DFT results

Crystal, Space group, Case, Functional, Result
orthorhombic Co2Si, -, "(100) surface plane, 4.8 Å film", r2SCAN meta-GGA, electronic DOS in a window of about ±0.2 eV centered on the Fermi energy 0.704 states/eV per atom; spin polarisation near the Fermi level -54.58 %; largest atomic spin magnetic moment 1.826 Bohr magnetons
ordered Sc0.5In0.5N, P3m1, "(11-20) surface plane, 3.5 Å film", GGA-PBEsol, surface energy σ 1.4 J/m²